DFT results

Task: estimate the r2SCAN ΔSCF on r2SCAN+rVV10 geometries result for a surface Hf atom (bonded to 6 O and H; 1.0 Å below the adsorbate-free surface's top heavy atom) beside reacted SiHMe3 (split into C3H9Si (on Hf and O) and H (on Hf)) on clean monoclinic HfO2(001) surface (adsorption density 0.95 nm⁻²) (remark: its lab check passed, but had no case like this; the surface is metastable, as it has a lower form; its calibration, in a metal, may not carry over; other products may be lower; less sure for a transition metal in a compound).
Answer: Hf 4f7/2 core ionization energy (relative to the vacuum level of the surface with no adsorbate, calibrated using one experimental peak) 21.86 eV

Q: What does DFT (r2SCAN) give for an O atom (bonded to 3 In and 1 Ga; 3.69 Å from the defect) at interstitial H (charge -1; as H on metal; nearest metals In at 1.8 Å, Ga at 2.0 Å, Zn at 2.0 Å, Ga at 2.8 Å and Ga at 3.1 Å) in amorphous multicomponent oxide with In, Ga and Zn cations in a mole ratio of 3:2:1 (remark: such values missed their lab check; a learned potential made the glass; usually not the lowest form at this charge)?
A: The ¹⁷O NMR quadrupolar coupling parameter C_Q is -3.16 MHz and the electric field gradient asymmetry parameter is 0.73.

Task: estimate the DFT (r2SCAN) result for N on C's site next to interstitial N in 4H-SiC (space group P63mc) (on the quasi-cubic site of C, net spin 1 μB at charge +1 and 0 μB at charge 0, in a metastable form at charge 0) (remark: it has rearranged away from the named sites; other motions may carry the capture; the carrier changes its orbital on the way; such barriers missed their lab check, and real ones can be far lower).
Answer: nonradiative electron capture barrier in the Marcus approximation, charge state +1 before capture 0.04 eV

Task: estimate the DFT (PBEsol) result for the band of the symmetric C-H stretch of CH3 bonded to Si (mixed with the symmetric C-H stretch of CH3 bonded to Ga; one mode per cell) at the reacting site after the step Ga(CH3)3(g) → Ga(CH3)2* + CH3* (at two bonded surface atoms (bare Si and bare Si)) on Si(110) surface with all other sites capped by H (1.3 nm² surface cell) (remark: not checked against measurements; the product may have lower forms).
Answer: IIR per cell (E ⊥ surface) 2.4 km/mol

Task: estimate the LAK on r2SCAN geometries result for cubic SrTiO3 (Pm-3m) doped with Hf on 6.25% of the Ti sites (1.0×10²¹ cm⁻³) (periodically doped with neutral impurities, r2SCAN cell parameters from before doping, excluding SOC) (remark: not checked against measurements; forms that distort the whole host were lower).
Answer: CB group velocity divided by that of the pristine host, corrected for supercell folding and taken at the level one electron per impurity atom would reach 1, spectral weight of the unfolded conduction band at the level corresponding to one electron per dopant 79 %, relative Hf weight in conduction-band states at the one-electron-per-dopant filling level 1.1 % and pre-doping CB weight on the replaced atom at EF for 1 e⁻ per dopant 6.1 %

Task: estimate the DFT (r2SCAN) result for diffusion of the pair of substitutional Si and a vacancy on Cu sites along the (101)[010] symmetric tilt grain boundary in θ-CuAl2 (remark: not checked against measurements; a path might leave an antisite behind; a lower structure of the clean boundary exists; a lower path may exist).
Answer: migration energy barrier in the [010] direction 1.38 eV, migration energy barrier in the [-101] direction 1.38 eV, lowest activation energy for migration along the boundary minus that in the bulk 0.32 eV and migration barrier in the easiest direction minus the bulk's, plus the segregation energy 0.30 eV

Task: estimate the PBEsol on r2SCAN+rVV10 geometries result for (0001)-oriented wurtzite ZnO between short-circuited (110)-oriented NiAl electrodes (idealized single-domain stack with sharp interfaces, film of 8 cation planes, its in-plane lattice imposed on NiAl (CsCl prototype)) (remark: the same calculation in HSE06 missed its lab check; carriers spilled into the film in r2SCAN+rVV10, so barriers and fields reflect a pinned band edge, not the interface).
Answer: electron Schottky barrier height with polarization pointing away from the interface -1.07 eV, electron Schottky barrier height with polarization pointing toward the interface -0.18 eV, hole Schottky barrier height with polarization pointing away from the interface 1.77 eV and hole injection barrier at the electrode to which the polarization points 0.88 eV

Task: estimate the r2SCAN+rVV10 on rescaled r2SCAN geometries result for interstitial sulfur diffusion in titanium trialuminide (space group I4/mmm) (remark: not checked against measurements).
Answer: migration energy Em within the (001) plane excluding ZPE 0.65 eV and diffusion barrier in the (001) plane with r2SCAN zero-point correction 0.62 eV

Q: What does TASK on r2SCAN geometries give for GaSb (F-43m) with Sn replacing 3.12% of the Ga atoms (5.5×10²⁰ cm⁻³) (periodically repeated neutral impurity, at the pure host's r2SCAN+rVV10 lattice constants, SOC not included) (remark: the same calculation in HSE06 missed its lab check; the sampled k-points may miss some valleys)?
A: The Fermi energy EF above the valence-band maximum (VBM) is 1.373 eV, the energy upshift ΔE of the fundamental absorption edge is 0.541 eV, the electron optical effective mass is 0.183 m_0 and the unscreened plasma energy ħω_p is 2.04 eV.

Q: What does DFT (r2SCAN) give for Ga segregant at the Ti-terminated Cu(111)/TiN(111) coincidence interface (substituting on the most compressed Cu site, one solute atom per 0.66 nm², matched at 4:3 surface cells, rotated by 30°, TiN strained by -2.4% and -2.4%) (remark: not checked against measurements; an idealized interface, with no sites tried inside the TiN)?
A: The solute segregation energy, referenced to a substitutional site in bulk Cu (negative values favour segregation) is -0.02 eV.

Q: What does r2SCAN-D4//ωB97X-D3(BJ) give for the gas-phase dissociative electron attachment e⁻ + SbH2(NHtBu) → SbH(NHtBu)⁻ + H (remark: not checked against measurements)?
A: The thermodynamic threshold (T = 0 K) is 1.52 eV.

Task: estimate the DFT (r2SCAN) result for an O atom (neighbours Ga at 1.82 Å (which has 4 O), Ga at 1.86 Å (4 O), Zn at 2.05 Å (4 O); 2.8 Å from the defect) at an O vacancy with one H 3.3 Å away (charge -1; as H on metal; the missing O was bonded to 2 Ga and 1 Zn; the metals nearest to the vacant site are In at 1.5 Å, Ga at 1.8 Å, Zn at 2.1 Å, In at 3.2 Å and Ga at 3.3 Å) in amorphous In-Ga-Zn oxide (In:Ga:Zn = 1:2:1) (remark: such values missed their lab check; a learned potential made the glass; metals trap two of the electrons, and in HSE06 such forms are almost never as stable as charge +1).
Answer: ¹⁷O NMR quadrupolar coupling parameter C_Q 6.02 MHz and electric field gradient asymmetry parameter 0.21

Q: What does transition-state theory on rev-vdW-DF2//r2SCAN+rVV10 give for the ligand transfer F* + SiH4 → H* + SiH3F, which hands H to a top Ga atom (originally bonded to 3 F and 2 O) on surface-fluorinated β-Ga2O3(010), 11.6 F nm⁻² (1.37 nm² supercell) (remark: r2SCAN+rVV10 missed its lab check on barriers; the surface is metastable, as it has a lower form)?
A: The common logarithm of the reaction frequency per free site in s⁻¹ at 150 °C, gas supplied at 1 Torr is 2.5, the common logarithm of the reaction frequency per free site in s⁻¹ at 250 °C, gas supplied at 1 Torr is 2.6, the common logarithm of the reaction frequency per free site in s⁻¹ at 350 °C, gas supplied at 1 Torr is 2.6, the log10 of the surface reaction rate constant in s⁻¹ at 150 °C, from the adsorbed state is 6.9, the log10 of the surface reaction rate constant in s⁻¹ at 250 °C, from the adsorbed state is 8.0 and the log10 of the surface reaction rate constant in s⁻¹ at 350 °C, from the adsorbed state is 8.7.

Task: estimate the LAK on r2SCAN geometries result for an In atom (bonded to 5 O; 2.90 Å from the defect) at interstitial H (charge -1; as a hydroxyl; nearest metals Ga at 2.5 Å, In at 2.5 Å, In at 2.9 Å, In at 2.9 Å and Ga at 2.9 Å) in a-InGaO (In:Ga = 2:1) (remark: such values missed their lab check, which had only other elements; a learned potential made the glass; metals trap two of the electrons, and in HSE06 such forms are almost never as stable as charge +1; includes a lasting rearrangement of the glass).
Answer: ¹¹⁵In C_Q -145 MHz

Task: estimate the TASK on r2SCAN geometries result for V-doped InGaZnO4 (R3m, 11.1% of Zn sites substituted, 1.4×10²¹ cm⁻³) (Ga and Zn ordered into separate layers, periodic impurities in the neutral charge state, lattice vectors from r2SCAN before doping, SOC off) (remark: not checked against measurements).
Answer: Fermi level position above the conduction band edge of the undoped host in the rigid-band approximation (RBA) at the same electron count 1.249 eV and DOS(EF) of the pristine host under equivalent rigid-band electron doping 2.1e+21 per eV per cm³

Task: estimate the r2SCAN ΔSCF result for an O atom (bonded to 1 H at 0.99 Å and 3 Hf at 2.23 to 2.66 Å; bonded to the added H; 2.8 Å into the amorphous HfO2 from the electrode's outer plane) at H on O's site (1.9 Å into the amorphous HfO2 from the electrode's outer plane) in a stack of amorphous HfO2 layer contacted on both sides by Pt(111) (remark: atoms' shifts narrowly missed their lab check; one small model of the interface; the stack has a lower, rebuilt form; includes a wider rearrangement of the stack; atoms move off their sites; the oxide's binding energies are probably too high).
Answer: Fermi-level-referenced O 1s binding energy (calibrated with one measured line) 530.60 eV

Task: estimate the LAK on r2SCAN geometries result for InN (P63mc) with Ge on 6.25% of the In sites (2.0×10²¹ cm⁻³) (periodic array of neutral dopants, at the undoped r2SCAN lattice, no spin-orbit coupling) (remark: not checked against measurements).
Answer: electron–dopant scattering potential (rms matrix element × cell volume) for states 0.55 Å⁻¹ apart and 1.44 eV from the band edge 55 eV Å³

Q: What does r2SCAN+rVV10 give for the reaction B-O + H2S → B-SH + H-O of one molecule with one B-O bond in Si28B6P4O75 model of BPSG with three B and two P for every 14 Si (transition-state structure at a typical bond of length 1.36 Å, where the B under attack has 3 O neighbors and the departing O has 1 B and 1 Si, at 137° to the bond) (remark: the glass is a bond-switching model; the attacked bond doesn't fully break)?
A: The imaginary vibrational frequency with the remaining glass atoms frozen is 1141 1/cm, the B···O separation of the attacked centre and the leaving atom is 1.51 Å, the B–S distance (attacked atom to the molecule's S) is 2.25 Å, the d(S_molecule–H_transferred) is 1.70 Å and the O···H distance (leaving atom to transferred atom) is 1.21 Å.

Q: What does DD-PBE0 on HSE06 geometries give for Al on Zr's site next to interstitial F in monoclinic ZrO2 (space group P21/c) (charge -1, spin 1/2, about C1 symmetry, nucleus: O with 3 Zr at 2.06 to 2.15 Å, 2.49 Å from the atom with the most spin) (remark: this charge is never the stable one)?
A: The a_iso(¹⁷O) is -6.18 MHz, the ¹⁷O anisotropic HFCC A_aniso (A∥ = A_iso + 2A_aniso) is -6.22 MHz, the e²qQ/h for ¹⁷O is -1.02 MHz and the spin density integrated over the atom's Voronoi cell is 0.034 electrons.

Task: estimate the rev-vdW-DF2 result for the band of the O-H stretch of hydrogen-bonded OH bonded to Si (the higher in wavenumber of 2 such; one mode per cell) at the reacting site before the step O-H* + SiMe3(OEt) → O-SiMe2(OEt)* + CH4 on a-SiO2 with 4.1 surface OH sites per nm² (1.5 nm² surface cell) (remark: one small patch, and a learned potential made the glass).
Answer: average length of the stretching bonds 0.985 Å

Q: What does DD-PBE0 on HSE06 geometries give for the point defect Rh_Zn in zinc oxide (charge +1, spin 1, about C3v symmetry, nucleus: Zn with 4 O at 1.96 to 1.97 Å, 3.34 Å from the atom with the most spin, mean of 6 alike)?
A: The CQ(⁶⁷Zn) is 6.20 MHz and the spin density integrated over the atom's Voronoi cell is 0.007 electrons.

Q: What does RPBE//rev-vdW-DF2 give for Mo((CH3)3CN)(N(CH3)2)2 adsorbed on Mo/Si-terminated tetragonal MoSi2(110) (remark: the same calculation in rev-vdW-DF2 missed its lab check)?
A: The energy of formation from Mo(s), CH4(g), NH3(g) and H2(g) is 8.42 eV.

Q: What does PBE0-D3(BJ)//ωB97X-D3(BJ) give for the reactant complex of the gas-phase abstraction Si(CH3)3(N(CH3)2) + Cl → Si(CH3)3(N(CH2)(CH3)) + HCl (in the doublet electronic state) (remark: not checked against measurements)?
A: The H − H(separated reactants) at 298 K is -108.9 kJ/mol.

Task: estimate the r2SCAN+rVV10 result for the reaction Hf-O + H2 → Hf-H + H-O of one molecule with one Hf-O bond in a-HfAl2O5 (at one 2.11 Å bond picked as typical, with the attacked Hf bonded to 7 O, and the leaving O to 2 Al and 1 Hf at angles of 100° and 101° to the bond, before the molecule comes) (remark: a learned potential made the glass).
Answer: net Bader charge of the hafnium atom under attack 2.63 e and net atomic charge of the leaving O from Bader analysis -1.53 e